Computed values

- gaseous ZrCl3(StBu), name: (tert-butanethiolato)trichlorozirconium: ωB97X-D3(BJ) shortest distance from the central zirconium atom to a ligand chlorine atom 2.313 angstrom, longest Zr–Cl distance from the central atom to a ligand 2.335 angstrom, Zr–S separation 2.378 angstrom, θ_min(Cl–Zr–Cl) 109 °, maximum bond angle θ(Cl-Zr-Cl) 111 °, minimum bond angle θ(Cl–Zr–S) 103 °
- gaseous ZrCl3(NC4H8), name: trichloro(pyrrolidino)zirconium: ωB97X-D3(BJ) shortest distance from the central zirconium atom to a ligand chlorine atom 2.338 angstrom, longest Zr–Cl distance from the central atom to a ligand 2.353 angstrom, Zr–N separation 1.961 angstrom, θ_min(Cl–Zr–Cl) 110 °, maximum bond angle θ(Cl-Zr-Cl) 114 °, minimum bond angle θ(Cl–Zr–N) 106 °
- gaseous ZrCl4(OH2): PBE0-D3(BJ) shortest center-to-ligand Zr-Cl distance 2.329 angstrom, maximum Zr-Cl distance between the central atom and its ligands 2.365 angstrom, distance from the central Zr to the ligand O atom 2.374 angstrom, IAO atomic charge at the Zr centre 1.29 e, q_Bader(Zr), central atom 2.43 e
- gaseous ZrCl3(OAc)⁻, doublet, anion of: (acetato)trichlorozirconium: ωB97X-D3(BJ) shortest distance from the central zirconium atom to a ligand chlorine atom 2.424 angstrom, longest Zr–Cl distance from the central atom to a ligand 2.462 angstrom, shortest distance from the central zirconium atom to a ligand oxygen atom 2.257 angstrom, longest Zr–O distance from the central atom to a ligand 2.272 angstrom, θ_min(Cl–Zr–Cl) 105 °, maximum bond angle θ(Cl-Zr-Cl) 115 °
- gaseous ZrCl3(OSiMe3)⁻, doublet, anion of: trichloro(trimethylsiloxo)zirconium: ωB97X-D3(BJ) shortest distance from the central zirconium atom to a ligand chlorine atom 2.439 angstrom, longest Zr–Cl distance from the central atom to a ligand 2.453 angstrom, Zr–O separation 1.978 angstrom, θ_min(Cl–Zr–Cl) 98 °, maximum bond angle θ(Cl-Zr-Cl) 135 °, minimum bond angle θ(Cl–Zr–O) 95 °